DFT results

According to PBEsol, Pb2CuWO6 (space group No. 87) (uniaxial strain ∥ [001]: +2%) has a length of lattice vector a of 5.306 Å, a c-axis length of 9.053 Å, a crystallographic density Dx of 9.873 g/cm³, a mean nearest-neighbour (NN) spacing of 2.078 Å, a shortest Cu nearest-neighbour distance of 1.934 Å and a longest Cu bond length in the first coordination shell of 1.934 Å.
According to PBEsol, SrGa2H2 (space group No. 164) (in the unit cell of BaGa2H2) has a mean nearest-neighbour (NN) spacing of 1.892 Å and an average of the 6 shortest interatomic distances from the Sr site of 2.640 Å.
According to PBEsol, La4FeRu3Si4 (space group No. 121) has a frequency of the lowest Γ-point optical mode (negative values denote imaginary frequencies) of 86.05 cm^-1.
At the PBEsol level, AlV2O4 (space group No. 227) shows a mean density of states in a window of roughly ±0.4 eV centred on EF of 0.615 states/eV per atom, a spin polarization near the Fermi level of 3.28 % and a largest local spin magnetic moment μ_spin of 0.396 μ_B.
According to r2SCAN, Zn3PAs (space group Cmme) (at 16 GPa) has a longest P bond length in the first coordination shell of 2.335 Å and a ΔV/V of -14.03 %.
According to r²SCAN+rVV10, TiSSe (space group R3m) (remark: doubtful: it includes the strain energy of another functional's geometry) has an enthalpy of formation of -1.28 eV per atom.
At the HSE06 level, Ca2SnTiO6 (space group No. 123) shows a theoretical band gap Eg of 3.33 eV.
According to PET-OMAD-S (machine-learned potential), VNbC2 (space group No. 227) has a bulk modulus of 285 GPa.
At the r²SCAN0 level, MgSnTa2O8 (space group Amm2) (+0.5% biaxial strain in the (010) plane) shows a theoretical band gap Eg of 4.75 eV.
According to PBE+U, ZnCuRh4O8 (space group No. 216) ((111) in-plane biaxial strain of -3.6%, no out-of-plane cell relaxation) has a mean density of states in a window of roughly ±0.4 eV centred on EF of 0.381 states/eV per atom, an elastic strain energy of 37.90 meV/atom and a mean in-plane stress σ∥ (positive = tensile) of -15.62 GPa.
According to rev-vdW-DF2, WHfSTe3 (space group No. 156) has a mean density of states in a window of roughly ±0.2 eV centred on EF of 0.353 states/eV per atom.
According to LAK, GeSi3C4 (space group Pmm2) (-2% biaxial strain in the (001) plane) has a mean density of states in a window of roughly ±0.2 eV centred on EF of 0.179 states/eV per atom.